We ran r²SCAN on EuBiO₂F [P2₁/m] and found that its bismuth 6p occupation number per atom is 1.6, its occupied Bi 6p band center relative to the Fermi level is -5.39 eV, its oxygen 2p occupation number per atom is 4.8, its occupied O 2p band center relative to the Fermi level is -4.77 eV, its fluorine 2p occupation number per atom is 5.6 and its occupied F 2p band center relative to the Fermi level is -6.47 eV.

We ran r²SCAN+U on Nd5Co2O12 [P1] and found that its formation energy is -2.8 eV atom⁻¹.

When Co₂CrGe [P4/mmm] is calculated with r²SCAN, the imaginary part of the interband dielectric function at 0.5 eV is 42, the imaginary part of the interband dielectric function at 0.75 eV is 31, the imaginary part of the interband dielectric function at 1 eV is 31, the imaginary part of the interband dielectric function at 1.25 eV is 16, the imaginary part of the interband dielectric function at 1.5 eV is 14 and the imaginary part of the interband dielectric function at 2 eV is 19.

We ran r²SCAN on Nb₄InB₂P [P6̄m2] and found that its density of states at the Fermi energy is 0.23 per eV per atom.

We ran r²SCAN on Rh₆Sn₃B₂Bi₂ [P6̄2m] and found that its unscreened free-carrier plasma energy ħω_p is 2.89 eV, its lowest principal unscreened plasma frequency is 2.41 eV, its lowest bulk plasmon energy is 15.59 eV, its plasmonic FOM (−Re ε/Im ε) at 633 nm is 0.03, its fraction of incident sunlight absorbed by an opaque specimen is 43 % and its luminous transmittance of a 10 nm thick film is 29 %.

When CaSn₄ [Cmcm] is calculated with r²SCAN, the formation energy is -0.3 eV atom⁻¹.

We ran r²SCAN on AlIrO₄ [Cmmm] and found that its Ir-projected spin moment magnitude from a calculation with spin-orbit coupling is 0.53 Bohr magnetons.

We ran r²SCAN+rVV10 on lanthanum fluoride selenide (LaSeF) [P6₃/mmc] and found that its effective mass of electrons in the (001) plane is 0.87 m_e and its electron mass parallel to the c-axis is 1.4 m_e.

When Y₂ScZrSb₂ [Immm] is calculated with r²SCAN+rVV10, the plasma energy is 2.27 eV, the r.m.s. Fermi speed is 2.59 ×10⁵ m/s, the electrical resistivity times electron MFP is 27.2 ×10⁻¹⁶ Ω m², the minimum plasma frequency is 1.94 eV, the maximum Drude plasma frequency is 2.49 eV and the ρλ along the most favorable axis is 22.9 ×10⁻¹⁶ Ω m².

We ran HSE on Cs₃K₃CoF₈ [C2/m] and found that its magnitude of the largest Co magnetic moment within atomic spheres is 2.69 Bohr magnetons.

When CaAg₂CrF₈ [P2/m] is calculated with r²SCAN+U, the silver 4d occupation number per atom is 9.6, the band center ε_4d − E_VBM of occupied Ag states is -1.84 eV, the chromium 3d occupation number per atom is 3.8, the band center ε_3d − E_VBM of occupied Cr states is -2.50 eV, the fluorine 2p occupation number per atom is 5.7 and the band center ε_2p − E_VBM of occupied F states is -4.05 eV.

We ran r²SCAN on Ca₂AcSbO₆ [Pc] and found that its valence-band hole effective mass at an angle of 5° to a is 3.7 m_e, its effective hole mass parallel to b is 4.6 m_e and its hole effective mass mh* at 5° from the (001) normal is 9.4 m_e.

We ran r²SCAN on HfNbPd [P4/nmm] and found that its volume-normalized absorption cross section of a small nanosphere in water (400–700 nm) is 13 μm²/μm³ and its volume-normalized absorption cross section of a small nanosphere in water (700–1350 nm) is 5.0 μm²/μm³.

We ran HSE on La₂Ce₃YN₆ [C2/m] and found that its magnitude of the largest Ce magnetic moment within atomic spheres is 0.81 Bohr magnetons.

When CeOs₄B₄ [P4₂/n] is calculated with HSE, the magnitude of the largest Ce magnetic moment within atomic spheres is 0.87 Bohr magnetons.

When La2CuCoO6 [P21/c] is calculated with r²SCAN+U, the formation energy is -2.4 eV atom⁻¹.